At the LDA level, spinel CuTi₂S₄ shows a ρ of 4.09 g/cm3 and a Fermi-level density of states of 0.60 per eV per atom. At the PBEsol level, K₂TlRhF₆ (space group R3, No. 146) shows a ρ of 4.85 g/cm3. At the r2SCAN level, Cs₃VO(CO₃)(O₂)₂ (space group Cm, No. 8) shows a ρ of 3.97 g/cm3, a decomposition energy (negative if stable) of 48 meV per atom and an atomization energy per atom of 4.66 eV/atom. According to r²SCAN+U, thortveitite-type Mn2P2O7 (space group C2/m) has a ρ of 3.72 g/cm3 and a decomposition energy (negative if stable) of -30 meV per atom. In experiments on Mn2P2O7 (C2/m), the density is 3.71 g/cm³ (monoclinic, 298 K).